Simulation summary

compound & symmetry & case & theory & remark & result \\
\hline
Ir & Fm-3m, cubic & cleavage fracture on a (111) plane decorated with Pb_Ir substitutional defects, 1 Pb per 4 primitive in-plane unit cells (planar density 3.91 × 10¹⁴ cm⁻²), electrically neutral cell, fracture plane between layers initially 2.22 Å apart & DFT-r2SCAN & this method missed its lab check & relaxed ΔW_sep per Pb atom (bulk-to-surface E_seg, negative if embrittling) -3.30 eV; relative change in relaxed work of separation with respect to the pure crystal -41.0 % \\
amorphous In-Ga mixed oxide with a molar In-to-Ga ratio of 1:5 & - & O atom (bonded to 3 Ga; 2.48 Å from the defect) at an O vacancy holding two H (charge 0; as two H on metals; the missing O was bonded to 1 In and 2 Ga; nearest metals Ga at 1.6 Å, Ga at 2.1 Å, In at 2.4 Å, Ga at 3.2 Å and Ga at 3.6 Å) & LAK on r2SCAN geometries & such values missed their lab check; a learned potential made the glass & ¹⁷O NMR quadrupolar coupling parameter C_Q 5.35 MHz \\
free-standing Hf0.5Zr0.5O2 slab (parent phase: tetragonal P42/nmc, orientation: (100), cation layers: 8) & - & Miller indices referred to a 3.6 × 3.6 × 5.2 Å cell, alternating Hf and Zr planes, 1 H2O adsorbed per 37 Å² cell on each surface & one-shot HSE06 on r2SCAN+rVV10 orbitals and geometries & the same calculation in r2SCAN+rVV10 missed its lab check; the bare film is only metastable; it may have no barrier to the lower form; only metastable & E_ads per H2O on the clean slab (negative if exothermic) -2.098 eV \\
BP (F-43m) with Be on 1.56% of the B sites (6.7×10²⁰ cm⁻³) & - & periodic array of neutral dopants, at the undoped r2SCAN lattice, no spin-orbit coupling & LAK on r2SCAN geometries & not checked against measurements & depth of the Fermi level below the VBM (pristine host, same hole density, compensating jellium) 0.231 eV \\
β-Ga2O3 & C2/m & Ti on Ga's site next to interstitial H, on the Ga site with 6 O neighbours at a mean 2.00 Å, net spin 0 μB at charge +2 and 1 μB at charge +1, in a metastable form at charge +1 & DFT-HSE06 & the pair isn't bound at some charges; the host also self-traps holes; such values missed their lab check & spectral width of the emission at T = 0 K (h⁺ capture, initial q = +1) 0.58 eV \\
bilayer of GaSe-type Ga2SSe (S-Ga-Ga-Se from the bottom) on GaS in AbbA CbbC stacking & - & stacking sequence read from the bottom up, capital letters denote anions, lattice-matched by strain & HSE06-D3(BJ) on r2SCAN+rVV10 geometries & not checked against measurements & electrostatic potential difference (vacuum above minus vacuum below) 212.3 mV \\
monoclinic HfO2 & P21/c, monoclinic & Sn–O complex (Sn_Hf–O_i), charge +1, spin 1/2, about C1 symmetry, nucleus: O with 1 O at 1.37 Å, 2 Hf at 2.16 to 2.26 Å and 1 Sn at 2.40 Å, 1.37 Å from the atom with the most spin & DFT-HSE06 & - & principal component of A(¹⁷O) with the smallest absolute value 9.91 MHz; oxygen-17 hyperfine interaction tensor eigenvalue with the middle absolute value 15.6 MHz; ¹⁷O HFC principal value Aii (greatest in magnitude) -81.2 MHz; core-polarisation term of the isotropic ¹⁷O HFCC 23.0 MHz \\
alpha-Al2O3 & R-3c & C on O's site next to Ca on Al's site, charge 0, spin 1/2, about C1 symmetry, nucleus: O with 4 Al at 1.85 to 1.96 Å, 2.58 Å from the atom with the most spin & r2SCAN on HSE06 geometries & this charge is never the stable one; in a test radical the isotropic part was over 25% off the all-electron value & ¹⁷O hyperfine coupling (Axx + Ayy + Azz)/3 -28.0 MHz; electron–nuclear dipolar coupling constant T for ¹⁷O (A∥ = A_iso + 2T) -7.66 MHz \\